Computed values

We ran DFT-r2SCAN on CrFe2Rh5 intermetallic (Pbam) and found that its Drude plasma frequency is 4.27 eV, its RMS Fermi velocity is 3.24 ×10⁵ m/s, its ρλ is 9.67 ×10⁻¹⁶ Ω m², its minimum plasma energy ħω_p is 4.02 eV, its highest plasma frequency ω_p in any direction is 4.46 eV and its ρλ product along the best axis is 9.33 ×10⁻¹⁶ Ω m².
When iron cobalt germanide (Fe6CoGe) (R-3m) is calculated with DFT-r2SCAN, the saturation magnetic polarisation J_s is 2.18 T and the P(E_F) is -37 %.